DFT results

compound & space group & system & method & remark & result \\
\hline
amorphous HfO2 with 6.7 OH per nm² & - & HfI4 adsorbed on a full inhibitor layer of trimethoxy(propyl)silane (bound by Si(nPr)(OMe)3 + H* → SiC5H13O2* + CH4O; 2.5 per nm²), less one molecule per cell,, 1.19 nm² cell, gas at 10 Pa & transition-state theory on rev-vdW-DF2//r2SCAN+rVV10 & not checked against measurements; one patch of a glass that a learned potential made; with estimated vibrations & log10 of the equilibrium fractional coverage by the intact molecule, ignoring reactions (250 °C) -3.6 \\
amorphous Ga2O3 & - & Ga atom (with a share of the trapped electrons; neighbours O at 1.90, 1.91 and 1.96 Å; nearest metal Ga at 2.49 Å; 1.59 Å from the defect) at an O vacancy holding one H (charge -1; as H on metal; the missing O was bonded to 3 Ga; nearest metals Ga at 1.6 Å, Ga at 1.6 Å, Ga at 2.1 Å, Ga at 3.3 Å and Ga at 3.4 Å) & LAK ΔSCF on r2SCAN geometries & not checked against measurements; a learned potential made the glass; metals trap two of the electrons, and in HSE06 such forms are almost never as stable as charge +1; without the cell's charged background, about 0.2 eV higher per unit of positive charge & core-level Ga 2p binding-energy shift (relative to its element's mean in the defect-free film) -0.32 eV \\
YAG (Y3Al5O12) & Ia-3d & Ni on Al's site, on the 16a site with 6 O neighbours at a mean 1.92 Å & hybrid DFT (HSE06) & - & distance from the Ni atom to its nearest neighbour, O (charge +1) 1.88 Å; displacement of the Ni atom from the lattice site (charge +1) 0.00 Å; distance from the Ni atom to its nearest neighbour, O (charge 0) 1.91 Å; displacement of the Ni atom from the lattice site (charge 0) 0.00 Å; distance from the Ni atom to its nearest neighbour, O (charge -1) 2.07 Å; displacement of the Ni atom from the lattice site (charge -1) 0.00 Å \\
Cl substituting for Si at the coincidence interface of C54 TiSi2(001) with Ti-terminated TiN(111) & - & most stable site, one solute atom per 1.38 nm², matched at 7:19 surface cells, rotated by 4.2°, TiN strained by -3.1% and -3.6%, with a the shortest axis and c the longest & DFT (r2SCAN) & an idealized interface, with no sites tried inside the TiN; may not be fully relaxed; the host has moments that may be an artifact; the interface was relaxed in a higher electronic state & shortest Cl-Ti distance from the solute 2.39 Å; shortest Cl-Si distance from the solute 2.72 Å; Bader charge of the Cl solute -0.92 e; Hirshfeld magnetic moment of the Cl solute 0.00 μB; Voronoi volume of the Cl solute 14.8 Å³ \\
Ru(0001) with O adatoms occupying 25% of the hcp hollow sites in a (2×2) array & - & reaction aniline → C6H6N* + H* (by C-H scission, on the surface's metal atoms), 1.01 nm² cell, gas at 10 Pa & transition-state theory on rev-vdW-DF2//r2SCAN+rVV10 & this method missed its lab check on sticking probabilities & Arrhenius activation energy of the reaction from the adsorbed state (250 °C) 0.93 eV; log10 of the rate constant of the reaction from the adsorbed state in s⁻¹ (250 °C) 3.7; log10 of the reverse rate constant in s⁻¹ (250 °C) 7.6; log10 of the reaction probability per collision (250 °C) -0.6 \\
dried amorphous SiO2, with strained, exposed Si and 1.4 free OH per nm² & - & reaction [C4H9S]* + Hf(NMe2)4 → NMe2* + [C4H9S]Hf(NMe2)3 (Hf(NMe2)4 = tetrakis(dimethylamido)hafnium) at a full inhibitor layer of butanethiol (bound by BuSH → C4H9S* + H*; 0.7 per nm²), 1.45 nm² cell, gas at 10 Pa & transition-state theory on rev-vdW-DF2//r2SCAN+rVV10 & not checked against measurements; an unconfirmed saddle; one patch of a glass that a learned potential made; the slab has a lower form; with estimated vibrations & log10 of the rate constant of the reaction from the adsorbed state in s⁻¹ (250 °C) -1.6 \\
bare (100) face of MgO & - & reacted HBr (split into Br (on Mg) and H (on O)), coverage 0.71 per nm² & r2SCAN on r2SCAN+rVV10 geometries & other products may be lower & shift of the vacuum level by the adsorbate (relative to the adsorbate-free surface) 0.98 eV \\
bare Cu(111) versus amorphous Si2N2O with 1.7 NH2, 3.4 OH and 3.4 NH per nm² & - & initial uptake of tetrakis(ethylmethylamido)hafnium with no inhibitor, precursor at 10 Pa & transition-state theory on r2SCAN+rVV10 (no better than guessing on published processes) & this method missed its lab check on sticking probabilities; first steps on ideal surfaces, not a film's selectivity; one patch of a glass that a learned potential made; the slab has a lower form; this approach missed its lab check on selectivity; uptake on Cu(111) may be too high; uptake on Si2N2O may be too high & log10 of the uptake rate on Cu(111) over that on Si2N2O (150 °C) 0.0; log10 of the uptake rate on Cu(111) over that on Si2N2O (250 °C) 0.0; log10 of the uptake rate on Cu(111) over that on Si2N2O (350 °C) 0.0 \\
dissociative attachment of a free electron to SiBr$_{3}$I (gas phase, products SiBr$_{2}$I⁻ and Br) & - & - & PBE0-D3(BJ)//ωB97X-D3(BJ) & not checked against measurements & thermochemical threshold energy at 0 K 0.58 eV \\
pseudomorphic Ru/Mg(0001) & - & - & r2SCAN+rVV10 & - & biaxial misfit strain (positive if stretched) (against its own hcp (0001)) 17.8 % \\
Si & Fd$\bar{3}$m & Te_Si at the extrinsic Frank partial, Burgers vector 1/3⟨111⟩, line along ⟨110⟩, fault plane (111), core structure: 5/7 ring, with every atom fourfold, one defect per 15.4 Å of line & dielectric-dependent r2SCAN hybrid on r2SCAN geometries & the same calculation in r2SCAN missed its lab check & binding energy to the dislocation (positive if they attract, Fermi level at mid-gap, charge +1 at the core and +2 in the bulk) 1.05 eV \\
Rh & Fm$\bar{3}$m & (5 $\bar{1}$ 1) surface plane, unreconstructed, vicinal to (100) & RPBE on rescaled PBEsol geometries & not checked against measurements & surface energy 2.2 J/m² \\
Sn on Ta's site in amorphous Ta4N5 & - & mean over sites & DFT (r2SCAN) & not checked against measurements; a learned potential made the glass; sites were chosen for an easy hop of the host's atom & barrier to hop into a neighbouring Ta vacancy 1.00 eV \\
Sc-substituted wurtzite GaN (41.7% cation-site substitution) & - & (0001) film at -3% biaxial strain, one quasi-random Ga28Sc20N48 cell, uniform polarization reversal through the layered hexagonal structure & r2SCAN+rVV10 & - & spontaneous polarization (half the charge switched along c) 127.4 μC/cm²; mean travel of the anions relative to the cations 1.335 Å; effective charge of an anion over its travel -2.89 e \\
amorphous In-Ga-Zn-O (In:Ga:Zn = 2:2:1) & - & Ga atom (bonded to 5 O; 3.66 Å from the defect) at interstitial H (charge +1; as a hydroxyl; nearest metals Ga at 2.4 Å, In at 2.5 Å, Ga at 2.5 Å, Zn at 2.6 Å and Ga at 2.9 Å) & HSE06 on r2SCAN geometries & such values missed their lab check; a learned potential made the glass & quadrupole coupling C_Q of ⁷¹Ga -8.7 MHz \\
amorphous hydrogenated silicon carbide (a-SiC:H) containing 42 at.% hydrogen (Si$_{40}$C$_{44}$H$_{60}$ model) & - & reaction Si-Si + H2 → Si-H + H-Si of one molecule with one Si-Si bond, at one 2.29 Å bond picked for a low transition state, with the attacked Si bonded to 2 C and 2 Si, and the leaving Si to 1 H, 2 C and 1 Si at angles of 94°, 107° and 116° to the bond & r2SCAN+rVV10 & not checked against measurements; the glass is a bond-switching model & energy of the molecule beside the bond before it reacts (relative to the free gas and the empty glass) 0.12 eV \\
gas-phase reaction SeMe(NHMe) → SeMe + NHMe & - & - & ωB97M-V//PBE0-D3(BJ) & not checked against measurements & bond dissociation enthalpy at 298 K 215.8 kJ/mol; Gibbs energy of reaction at 298 K and 1 bar 167 kJ/mol; Gibbs energy of reaction at 500 K and 1 bar 134 kJ/mol; Gibbs energy of reaction at 700 K and 1 bar 102 kJ/mol \\
B3 AlP & - & Mg$_{\mathrm{Al}}$ center, in the growth that favours it most, with chemical potentials relative to the elements of -1.25 eV for Mg and -1.31 eV for Al & r2SCAN with HSE06 band edges & not checked against measurements & formation energy with Fermi level at valence band top (charge +1) 2.35 eV; formation energy with Fermi level at valence band top (charge 0) 1.48 eV; formation energy with Fermi level at valence band top (charge -1) 1.97 eV; formation energy with Fermi level in mid gap 0.83 eV \\
reactant complex of the gas-phase reaction Si(CH3)2(N(CH3)2)2 + SiH3NHSiH3 → Si(CH3)2(N(CH3)2)(N(SiH3)2) + HN(CH3)2 & - & singlet; second reactant: a molecular model of an imide bridge; surface modeled: silicon nitride & ωB97X-D3(BJ) & - & H-N distance (bond that the reaction forms) 2.00 Å; H-N Mayer bond order (bond that the reaction forms) 0.07 \\
Al at the Σ17 (530)[001] symmetric tilt boundary in bcc Mo & - & substituting on the most open Mo site, one solute atom per 0.87 nm² & DFT (r2SCAN) & this method missed its lab check & segregation energy from a substitutional site in bulk Mo (negative if bound) 0.05 eV \\
a-InGaZnO$_{4}$ model prepared by cooling at 3 K/ps & - & O atom (bonded to 1 In, 1 Ga and 1 Zn at 1.84 to 2.17 Å), defect-free, quenched sample 8 & LAK on r2SCAN geometries & such values missed their lab check; a learned potential made the glass & quadrupole coupling C_Q of ¹⁷O -3.46 MHz \\
zinc-blende BP & F-43m & As on P's site, neutral & DFT (PBEsol) & - & on-site force constant of As (in any direction) 21.7 eV/Å² \\
interstitial cobalt within the layer of free-standing single-layer 1T-PtSe$_{2}$ & - & - & r2SCAN+rVV10 + SOC & the same atoms are lower as another defect; such values missed their lab check & transition level above valence band (+1/0) -0.16 eV; transition level below conduction band (+1/0) 1.55 eV; transition level relative to the vacuum level (+1/0) -5.91 eV \\
ligand-dissociation step Ir(cyclo[CCHCHCHCH])(CO)$_{2}$* ⟶ Ir(CO)$_{2}$* + cyclo[CCHCHCHCH]* at the Ir(211) surface & - & - & optB88-vdW//rev-vdW-DF2 & the same calculation in rev-vdW-DF2 missed its lab check; no saddle, and the path may rise further & energy of the proposed path's top above the adsorbed reactant 0.49 eV \\